Computed values

BiInSn2Br8 (space group P-1) by r2SCAN+rVV10 => mean Bader charge on bismuth atoms 1.53 e, mean Bader charge on indium atoms 0.76 e, mean Bader charge on tin atoms 1.21 e, mean Bader charge on bromine atoms -0.59 e
Li2PuN2 (space group P-3m1) by DFT (r2SCAN) => Pu local moment 3.72 μ_B, N local moment -0.15 μ_B
CaRu2GeSi (space group I4mm), Ru-99 Mossbauer data by DFT (r2SCAN) => Ru IS vs. Ru metal -0.38 mm/s, Mössbauer quadrupole coupling of ruthenium 0.65 mm/s, electric field gradient V_zz at Ru 8.33 ×10²¹ V/m², EFG asymmetry (Ru) 0.23
calcium-intercalated graphite (CaC6) by DFT (r2SCAN) => mean Bader charge on calcium atoms 1.36 e, mean Bader charge on carbon atoms -0.23 e
C4H11GaN2S2 (space group P2_1/c) by r2SCAN+rVV10 => m_e* (DOS) 8.7 m_e, electron effective density of states (Nc) at 300 K 6.4e+20 per cm³, energy separation to the next conduction band 0.00 eV, hole effective mass 5.4 m_e, valence band DOS mass 8.1 m_e, effective density of states in the valence band at 300 K 5.7e+20 per cm³
Ca7As3N2 (space group Cmmm) by r2SCAN+rVV10 => plasma energy ħω_p 1.95 eV, rms band velocity at the Fermi level 2.86 ×10⁵ m/s, λ × ρ_0 40.7 ×10⁻¹⁶ Ω m², minimum plasma frequency 1.57 eV, Drude plasma energy (maximum over directions) 2.30 eV, resistivity × MFP along the best axis 29.4 ×10⁻¹⁶ Ω m²
MgCu6Al6 (space group Immm) by DFT (r2SCAN) => volume 13.9 Å^3/atom
Hf3Pd2AuAl3 (space group P-62m) by DFT (r2SCAN) => imaginary part of the interband dielectric function at 0.5 eV 45, imaginary part of the interband dielectric function at 0.75 eV 30, imaginary part of the interband dielectric function at 1 eV 37, imaginary part of the interband dielectric function at 1.25 eV 35, imaginary part of the interband dielectric function at 1.5 eV 38, imaginary part of the interband dielectric function at 2 eV 23
Cs3Rb2NpO6 (space group C2/m) by hybrid DFT (HSE06) => computed VBM–CBM gap 3.25 eV
Sr4P2O (space group Cmce) by r2SCAN+rVV10 => energy above the convex hull 0.0 meV/atom, cohesive energy per atom 4.34 eV per atom, density ρ 3.89 g/cc
Sc2AlSi2 (space group P4/mbm) by DFT (r2SCAN) => free-carrier plasma energy without interband screening 3.36 eV, lowest plasmon frequency 16.47 eV, absorptance averaged over the solar spectrum in the opaque limit 47 %, visible light transmission (VLT) through a 10 nm film 18 %, hyperbolic spectral bandwidth Δ(ħω) 0.00 eV, average interband contribution to Im(ε) in the 800–2500 nm range 26
LaGaBiSb (space group C222_1) by r2SCAN+rVV10 => shear modulus 36.6 GPa, E-modulus 91.7 GPa, Poisson's ratio (μ) 0.25, density ρ 7.83 g/cc, hydrostatic bulk modulus 60.8 GPa, universal elastic anisotropy index 0.45